At the HSE06 on r2SCAN geometries level, an O atom (bonded to 3 Ga and 1 Zn at 1.85 to 2.25 Å) in amorphous Ga-Zn-O with Ga:Zn = 1:1 (defect-free, melt-quenched sample 4) (remark: such values missed their lab check; a learned potential made the glass) shows a ¹⁷O quadrupolar coupling constant C_Q of 3.85 MHz.

According to r2SCAN, an O atom (bonded to 2 Ga and 1 Zn; 3.67 Å from the defect) at an O vacancy (charge +2; the missing O was bonded to 4 Ga; nearest metals Ga at 2.0 Å, Ga at 2.1 Å, Ga at 2.3 Å, Ga at 2.4 Å and Ga at 3.6 Å) in amorphous Ga-Zn-O with Ga:Zn = 5:1 (remark: such values missed their lab check; a learned potential made the glass) has a ¹⁷O quadrupolar coupling constant C_Q of 5.58 MHz and an EFG asymmetry parameter η of 0.71.

At the LAK on r2SCAN geometries level, an O atom (bonded to 1 In and 2 Zn; 2.84 Å from the defect) at interstitial H (charge +1; as a hydroxyl; nearest metals Ga at 2.4 Å, Zn at 2.6 Å, In at 2.7 Å, Ga at 3.2 Å and Zn at 3.3 Å) in amorphous InGaZnO4 of low density (4.75 g/cm³) (remark: such values missed their lab check; a learned potential made the glass; includes a lasting rearrangement of the glass) shows a ¹⁷O quadrupolar coupling constant C_Q of 3.57 MHz.

According to HSE06 on r2SCAN geometries, an O atom (bonded to 4 In; 3.98 Å from the defect) at interstitial H (charge -1; as a hydroxyl; nearest metals Ga at 2.3 Å, Ga at 2.6 Å, In at 2.6 Å, In at 2.9 Å and Ga at 3.1 Å) in amorphous In-Ga oxide (In:Ga = 1:1) (remark: such values missed their lab check; a learned potential made the glass; metals trap two of the electrons, and in HSE06 such forms are almost never as stable as charge +1; includes a lasting rearrangement of the glass; the sign means little, as η is near 1) has a ¹⁷O quadrupolar coupling constant C_Q of -1.69 MHz.

At the r2SCAN level, an O atom (bonded to 2 Ga and 1 Zn at 1.83 to 2.01 Å) in amorphous Ga-Zn oxide (Ga:Zn = 1:5) (defect-free, quenched sample 4) (remark: such values missed their lab check; a learned potential made the glass) shows a ¹⁷O quadrupolar coupling constant C_Q of 5.03 MHz and an EFG asymmetry parameter η of 0.72.

At the HSE06 on r2SCAN geometries level, an O atom (bonded to 1 In and 3 Zn at 1.99 to 2.16 Å) in amorphous In-Ga-Zn oxide (In:Ga:Zn = 2:1:3) (defect-free, quenched sample 6) (remark: such values missed their lab check; a learned potential made the glass) shows a ¹⁷O quadrupolar coupling constant C_Q of 3.03 MHz.

According to HSE06 on r2SCAN geometries, an O atom (bonded to 2 In and 1 Ga; 3.34 Å from the defect) at an O vacancy (charge 0; the missing O was bonded to 3 Ga; nearest metals Ga at 1.5 Å, Ga at 1.6 Å, Ga at 2.6 Å, In at 3.1 Å and Ga at 3.4 Å) in amorphous In-Ga oxide (In:Ga = 1:2) (remark: such values missed their lab check; a learned potential made the glass) has a ¹⁷O quadrupolar coupling constant C_Q of 5.21 MHz.

At the HSE06 on r2SCAN geometries level, an O atom (bonded to 1 In, 1 Ga and 1 Zn; 3.15 Å from the defect) at an O vacancy with one H 2.9 Å away (charge -1; as H on metal; the missing O was bonded to 1 In, 1 Ga and 2 Zn; the metals nearest to the vacant site are Ga at 1.7 Å, In at 1.9 Å, Zn at 2.2 Å, Zn at 2.3 Å and In at 3.6 Å) in amorphous oxide with a metal composition of In:Ga:Zn = 3:2:1 (remark: such values missed their lab check; a learned potential made the glass; it may ionize in a larger cell; metals trap two of the electrons, and in HSE06 such forms are almost never as stable as charge +1) shows a ¹⁷O quadrupolar coupling constant C_Q of 4.87 MHz.

At the LAK on r2SCAN geometries level, an O atom (bonded to 1 In, 1 Ga and 1 Zn; 3.18 Å from the defect) at an O vacancy holding one H (charge -1; as H on metal; the missing O was bonded to 1 Ga and 2 Zn; nearest metals Zn at 1.6 Å, Ga at 1.6 Å, Zn at 2.6 Å, Zn at 2.7 Å and Zn at 3.4 Å) in amorphous oxide with a metal composition of In:Ga:Zn = 2:1:1 (remark: such values missed their lab check; a learned potential made the glass; it may ionize in a larger cell; metals trap two of the electrons, and in HSE06 such forms are almost never as stable as charge +1) shows a ¹⁷O quadrupolar coupling constant C_Q of 4.03 MHz.

At the r2SCAN level, an O atom (bonded to 2 In and 1 Zn at 1.92 to 2.20 Å) in amorphous In-Zn-O with In:Zn = 5:1 (defect-free, melt-quenched sample 3) (remark: such values missed their lab check; a learned potential made the glass) shows a ¹⁷O quadrupolar coupling constant C_Q of 2.89 MHz and an EFG asymmetry parameter η of 0.60.

At the LAK on r2SCAN geometries level, an O atom (bonded to 3 In; 3.07 Å from the defect) at interstitial H (charge -1; as H on metal; nearest metals Zn at 1.9 Å, Ga at 2.0 Å, In at 2.1 Å, In at 3.1 Å and In at 3.1 Å) in amorphous oxide with a metal composition of In:Ga:Zn = 10:1:1 (remark: such values missed their lab check; a learned potential made the glass; usually not the lowest form at this charge) shows a ¹⁷O quadrupolar coupling constant C_Q of 5.51 MHz.

At the r2SCAN level, an O atom (bonded to 1 In and 3 Zn; 2.93 Å from the defect) at interstitial H (charge -1; as H on metal; nearest metals Zn at 1.6 Å, In at 1.9 Å, Zn at 2.2 Å, Zn at 3.1 Å and In at 3.2 Å) in amorphous In-Zn oxide (In:Zn = 1:5) (remark: such values missed their lab check; a learned potential made the glass; usually not the lowest form at this charge; includes a lasting rearrangement of the glass) shows a ¹⁷O quadrupolar coupling constant C_Q of 3.11 MHz and an EFG asymmetry parameter η of 0.47.

According to LAK on r2SCAN geometries, an O atom (bonded to 3 In and 1 Ga; 3.24 Å from the defect) at interstitial H (charge -1; as a hydroxyl; nearest metals Ga at 2.3 Å, Ga at 2.4 Å, In at 2.6 Å, In at 2.8 Å and Ga at 3.0 Å) in amorphous In-Ga oxide (In:Ga = 2:1) (remark: such values missed their lab check; a learned potential made the glass; it may ionize in a larger cell; metals trap two of the electrons, and in HSE06 such forms are almost never as stable as charge +1; includes a lasting rearrangement of the glass) has a ¹⁷O quadrupolar coupling constant C_Q of -1.37 MHz.

According to r2SCAN, an O atom (bonded to 2 In and 2 Zn; 3.61 Å from the defect) at interstitial H (charge -1; as a hydroxyl; nearest metals Ga at 2.3 Å, Ga at 2.4 Å, In at 2.7 Å, In at 2.8 Å and In at 3.0 Å) in amorphous oxide with a metal composition of In:Ga:Zn = 2:3:1 (remark: such values missed their lab check; a learned potential made the glass; metals trap two of the electrons, and in HSE06 such forms are almost never as stable as charge +1; includes a lasting rearrangement of the glass) has a ¹⁷O quadrupolar coupling constant C_Q of -2.48 MHz and an EFG asymmetry parameter η of 0.81.

According to HSE06 on r2SCAN geometries, an O atom (bonded to 1 In, 2 Ga and 1 Zn; 3.30 Å from the defect) at interstitial H (charge +1; as a hydroxyl; nearest metals Zn at 2.4 Å, Ga at 2.6 Å, In at 2.7 Å, Ga at 2.9 Å and Ga at 3.3 Å) in amorphous In-Ga-Zn oxide (In:Ga:Zn = 1:4:1) (remark: such values missed their lab check; a learned potential made the glass) has a ¹⁷O quadrupolar coupling constant C_Q of 1.86 MHz.

At the HSE06 on r2SCAN geometries level, an O atom (bonded to 1 In and 2 Ga at 1.82 to 2.11 Å) (the higher in coupling of 2 such) in amorphous In-Ga-O with In:Ga = 1:5 (defect-free, melt-quenched sample 6) (remark: such values missed their lab check; a learned potential made the glass) shows a ¹⁷O quadrupolar coupling constant C_Q of 5.28 MHz.